Calculated properties

According to r²SCAN, an O atom (bonded to 4 Ga; 3.14 Å from the defect) at interstitial H (charge +1; as a hydroxyl; nearest metals Ga at 2.3 Å, Ga at 2.6 Å, Ga at 2.7 Å, Ga at 2.7 Å and Ga at 2.9 Å) in amorphous Ga2O3 (remark: not checked against measurements; a learned potential made the glass; without the cell's charged background, about 0.2 eV higher per unit of positive charge; with the core hole its sign may differ) has an initial-state ΔBE(O 1s) vs. the O mean in the defect-free film of 0.44 eV and an initial-state O 1s core-level shift (CLS) from the same atom's binding energy in the pristine structure of 0.22 eV.
At the r²SCAN+rVV10 on r²SCAN geometries level, one impact of a neutral 25 eV Ar atom on α-quartz SiO2(0001) with 9.7 geminal silanols per nm², after 6.3 exchanges per nm² of OH for F (incident along the normal, aimed at a point 0.1 Å from the highest Si atom, on a line that passes 1.10 Å from F 0.1 Å above the top and 1.50 Å from O 0.4 Å below the top, slab at 0 K, at the moment of the greatest force on the projectile) (remark: not checked against measurements; one trajectory, not a mean) shows an E_pot − E_pot(slab at rest, projectile at ∞) of 8.75 eV.
According to LAK on r²SCAN geometries, a Ga atom (bonded to 4 O; 2.40 Å from the defect) at interstitial H (charge +1; as a hydroxyl; nearest metals Ga at 2.4 Å, Zn at 2.4 Å, Ga at 2.9 Å, Zn at 3.0 Å and In at 3.3 Å) in amorphous 2:1:2 indium-gallium-zinc oxide (remark: such values missed their lab check; a learned potential made the glass) has a gallium-71 quadrupolar coupling C_Q of -11.4 MHz.
At the DD-PBE0 on HSE06 geometries level, Au on Al's site in alpha-Al2O3 (R-3c) (charge 0, spin 1, about C3 symmetry, nucleus: Au with 6 O at 2.06 to 2.16 Å, part of the defect and with the most spin) shows a Voronoi spin population of the atom of 0.993 electrons.
At the rev-vdW-DF2//r²SCAN+rVV10 level, the ligand transfer F* + B(OCH3)3 → OCH3* + BF(OCH3)2, which hands OCH3 to a top Hf atom (originally bonded to 5 F and 3 O) on fluorinated (-111)-oriented slab of monoclinic HfO2 with 18.3 × 10¹⁴ fluorine atoms per cm² (1.31 nm² cell) (remark: not checked against measurements; the starting site has a lower form; the surface is metastable, as it has a lower form) shows an adsorption energy before reaction (negative if bound) of -0.64 eV and a ΔE_rxn (separated reactants → separated products, lowest-energy surface configuration found) of -0.34 eV.
At the harmonic transition-state theory on optB88-vdW//rev-vdW-DF2 level, the conversion of adsorbed Hf(NH3)Br4 to adsorbed Hf(HBr)(NH2)Br3 on the Hf/N-terminated HfN(100) surface (remark: the same calculation in rev-vdW-DF2 missed its lab check on barriers) shows a log10 of the forward rate constant in s⁻¹ at 200 °C of -2.8, a log10 of the forward rate constant in s⁻¹ at 300 °C of 0.0, a log10 of the forward rate constant in s⁻¹ at 400 °C of 1.9 and a log10 of the reverse rate constant in s⁻¹ at 300 °C of 11.7.
At the HSE06-D3(BJ)//r²SCAN+rVV10 with a ωB97M-V cluster correction level, the etch step F2(g) → F (on the site's own Si and its neighbour Si) + F (on the site's own Si), with the surface's Si-Si (the named bond) parted (the first reaction of F2 near the Si-Si chain bond of (*Si)(*SiF)SiF2; once the site has reacted with 1 F2) on F-covered Si(110) with one adatom bound to each topmost Si (1.25 nm² cell) (remark: not checked against measurements) shows a reactant adsorption energy (negative if bound) of -0.11 eV and a ΔE (separated reactants → product) of -7.33 eV.
At the rev-vdW-DF2 level, the TiI4* + H* → TiI3* + HI* step on Al-terminated Al3Ti(110) bearing a H precoverage of 17.1 atoms per nm² (1.4 nm² cell) (remark: this method missed its lab check on clean surfaces' barriers; the surface itself rearranges; the layer rearranges into a higher form than its reference, and a lower one may exist; close to its periodic image, so may depend on the cell's size; the search may have missed a lower arrangement of the layer; the clean surface's value is doubtful) shows a transition-state destabilisation relative to the clean surface, both energies referenced to the gas (positive = less stable) of 0.76 eV.
At the r²SCAN ΔSCF on r²SCAN+rVV10 geometries level, a surface Ta atom (bonded to 5 N, and to N of the adsorbate; 0.6 Å below the adsorbate-free surface's top heavy atom; one of 2 alike) beside intact adsorbed SiH(NMe2)3 on bare cubic TaN(100), distorted (coverage 0.65 per nm²) (remark: its lab check passed, but had no case like this; the thin slab distorts; the surface is metastable, as it has a lower form; the slab is probably too thin, so it may be 0.4 eV off) shows a Ta 4f7/2 binding energy shift relative to the substrate peak of -0.22 eV, a Ta 4f7/2 CLS in the initial-state approximation, relative to the substrate peak of -0.34 eV and a final-state term of ΔEB(Ta 4f7/2) relative to the substrate peak of 0.12 eV.
According to r²SCAN, In migration by the vacancy mechanism in TiSi2 (Cmcm) (on Si's site, paired with a vacancy of Si, axes a < c < b) has a QTAIM charge of In in the ground-state configuration of 0.03 e, a magnetic moment of In in the lowest-energy state of 0 μB, a relaxation volume in the lowest-energy state of 3.9 Å3, a d_min(In-Si) in the lowest-energy configuration of 2.61 Å and a d_min(In-Ti) in the lowest-energy configuration of 2.70 Å.
At the optB88-vdW//rev-vdW-DF2 level, the CCHCHCHCH ring adsorbed on Pt(111) (remark: the same calculation in rev-vdW-DF2 missed its lab check) shows an energy of formation from CH4(g) and H2(g) of 5.31 eV.
At the r²SCAN ΔSCF level, Si on C's site next to interstitial F in 4H-SiC (P63mc) (4H polytype, charge +3, on the C site with 4 Si at 1.89 Å, atom: F with 2 Si at 1.72 to 1.74 Å, part of the defect) (remark: such values missed their lab check, which had only other elements) shows a ΔEB(F 1s) relative to F_C (q = +1) of 1.12 eV, an initial-state F 1s binding-energy shift with respect to the F_C defect with charge +1 of 1.01 eV and a core-hole screening contribution to the F 1s binding-energy shift with respect to substitutional F_C with charge +1 of 0.11 eV.